Q: What does r2SCAN+rVV10 give for Be-doped polar orthorhombic ZrO2 (Pca2₁) with Be on 3.12% of cation sites and charge-compensating vacancies on 1.56% of O sites ((111)-oriented film at 0% epitaxial strain, biaxial, one Zr31BeO63 special quasirandom structure, uniform switching through the t-phase)?
A: The mean anion shift relative to the cation sublattice is 0.536 Å and the mean effective charge of an anion over its switching displacement is -1.97 e.

Q: What does r2SCAN+rVV10 give for zirconium-doped wurtzite Al0.75Sc0.25N (6.25% of the cation sites) with 2.08% compensating cation vacancies ((0001) layer under equibiaxial strain of 0%, one Al32Sc12Zr3N48 special quasi-random cell, domain-wall-free polarity inversion through the h-BN-like layered structure)?
A: The mean anion shift relative to the cation sublattice is 0.962 Å and the mean effective charge of an anion over its switching displacement is -3.02 e.

Q: What does r2SCAN+rVV10 give for polar orthorhombic (Pca21) Hf0.5Zr0.5O2 with Ba on 3.12% of the cation sites and compensating vacancies on 1.56% of the O sites ((111) film at -1% biaxial strain, one quasi-random Zr16Hf15BaO63 cell, uniform polarization reversal with the polar and spacer layers swapping roles)?
A: The mean anion shift relative to the cation sublattice is 0.549 Å and the mean effective charge of an anion over its switching displacement is -1.96 e.

Q: What does r2SCAN+rVV10 give for wurtzite GaN co-doped with Ca (16.7% of cation sites) and Zr (16.7% of cation sites) ((0001) layer under equibiaxial strain of -2%, one Ga32Ca8Zr8N48 special quasi-random cell, domain-wall-free polarity inversion through the h-BN-like layered structure)?
A: The mean anion shift relative to the cation sublattice is 1.320 Å and the mean effective charge of an anion over its switching displacement is -2.95 e.

Task: estimate the r2SCAN+rVV10 result for Sc-doped polar orthorhombic HfO2 (Pca2₁) with Sc on 6.25% of cation sites and charge-compensating vacancies on 1.56% of O sites (ε = -3% (biaxial), (111) film, Hf30Sc2O63 SQS supercell, uniform P reversal, spacer and polar layers trading places).
Answer: mean anion shift relative to the cation sublattice 0.585 Å and mean effective charge of an anion over its switching displacement -1.96 e

Q: What does r2SCAN+rVV10 give for Pca2₁ HfO2 with Si on 6.25% and Ti on 6.25% of the cation sites (fully relaxed, one Hf28Si2Ti2O64 SQS, uniform shift-across (SA) switching path through Pbcm, O passing through the cation planes) (remark: the polar phase is strongly distorted)?
A: The mean anion shift relative to the cation sublattice is 0.908 Å and the mean effective charge of an anion over its switching displacement is -2.04 e.

Q: What does r2SCAN+rVV10 give for polar orthorhombic (Pca21) HfO2 with Mg on 3.12% of the cation sites and Mo on 3.12% of the cation sites (stress-free, one quasi-random Hf30MgMoO64 cell, uniform polarization reversal with oxygen crossing the cation planes, through Pbcm)?
A: The mean anion shift relative to the cation sublattice is 0.699 Å and the mean effective charge of an anion over its switching displacement is -2.03 e.